We ran PBE0-D3(BJ)//ωB97X-D3(BJ) on the I-loss channel forming HfI<sub>2</sub>⁻ in DEA to gaseous HfI<sub>3</sub> (remark: not checked against measurements; includes a large, rough spin-orbit shift) and found that its thermochemical threshold energy at 0 K is 2.35 eV.
We ran ωB97M-V//ωB97X-D3(BJ) on the gas-phase dissociative ionization e⁻ + SnEtCl2 → SnCl2⁺ + C2H5 + 2 e⁻ (remark: not checked against measurements) and found that its thermochemical threshold energy at 0 K is 10.81 eV.
We ran CCSD(T)//ωB97X-D3(BJ) on dissociative electron capture by gaseous IrF(CO) to give Ir(CO) + F⁻ (remark: not checked against measurements) and found that its thermochemical threshold energy at 0 K is 0.74 eV.
We ran ωB97M-V//ωB97X-D3(BJ) on the Br-loss channel forming PtBr(CO)<sub>2</sub>⁻ in DEA to gaseous PtBr<sub>2</sub>(CO)<sub>2</sub> (remark: not checked against measurements) and found that its thermochemical threshold energy at 0 K is -0.32 eV.
When the gas-phase EI fragmentation pathway RuHCl3 + e⁻ → RuCl3 + H⁺ + 2e⁻ is calculated with PBE0-D3(BJ)//ωB97X-D3(BJ) (remark: not checked against measurements; a ground state's spin is unsure), the thermochemical threshold energy at 0 K is 15.85 eV.
We ran B2GP-PLYP-D3(BJ)//ωB97X-D3(BJ) on the gas-phase electron-impact dissociative ionization SiO(OH)<sub>2</sub> + e⁻ → OH⁺ + SiO(OH) + 2e⁻ (remark: not checked against measurements) and found that its thermochemical threshold energy at 0 K is 18.28 eV.
We ran PBE0-D3(BJ)//ωB97X-D3(BJ) on the gas-phase ion-pair formation e⁻ + SiMe2(NH2) → SiMe(NH2)⁺ + CH3⁻ + e⁻ (remark: not checked against measurements) and found that its thermochemical threshold energy at 0 K is 10.03 eV.
When the Cl-loss channel forming GeF⁻ in DEA to gaseous GeFCl is calculated with CCSD(T)//ωB97X-D3(BJ) (remark: not checked against measurements), the thermochemical threshold energy at 0 K is 3.22 eV.
We ran r2SCAN-D4//ωB97X-D3(BJ) on the gas-phase dissociative ionization e⁻ + AlMe2(iPr) → AlMe(iPr) + CH3⁺ + 2 e⁻ (remark: not checked against measurements) and found that its thermochemical threshold energy at 0 K is 13.39 eV.
We ran PBE0-D3(BJ)//ωB97X-D3(BJ) on the gas-phase dissociative electron attachment e⁻ + SiO2 → SiO + O⁻ (remark: not checked against measurements) and found that its thermochemical threshold energy at 0 K is 2.93 eV.
We ran ωB97M-V//ωB97X-D3(BJ) on the gas-phase dissociative electron attachment e⁻ + AuMe(PMe3) → AuMe⁻ + PMe3 (remark: not checked against measurements) and found that its thermochemical threshold energy at 0 K is 1.43 eV.
When the gas-phase dissociative ionization e⁻ + RhCp → Rh⁺ + Cp + 2 e⁻ is calculated with B2GP-PLYP-D3(BJ)//ωB97X-D3(BJ) (remark: not checked against measurements; an atom's spin-orbit lowering may be too small), the thermochemical threshold energy at 0 K is 10.63 eV.
When the gas-phase ion-pair formation e⁻ + FeCpCl → FeCl⁺ + Cp⁻ + e⁻ is calculated with B2GP-PLYP-D3(BJ)//ωB97X-D3(BJ) (remark: not checked against measurements), the thermochemical threshold energy at 0 K is 9.93 eV.
When dissociative electron capture by gaseous VO<sub>2</sub>Cl to give VO<sub>2</sub> + Cl⁻ is calculated with CCSD(T)//ωB97X-D3(BJ) (remark: not checked against measurements; some of this molecule's thresholds have a large triples correction), the thermochemical threshold energy at 0 K is 1.01 eV.
We ran PBE0-D3(BJ)//ωB97X-D3(BJ) on the gas-phase ion-pair formation e⁻ + NiCl2(cod) → NiCl2⁻ + cod⁺ + e⁻ (cod: 1,5-cyclooctadiene) (remark: not checked against measurements) and found that its thermochemical threshold energy at 0 K is 6.77 eV.
When the gas-phase dissociative electron attachment e⁻ + GaCl(OH) → GaCl⁻ + OH is calculated with r2SCAN-D4//ωB97X-D3(BJ) (remark: not checked against measurements), the thermochemical threshold energy at 0 K is 1.86 eV.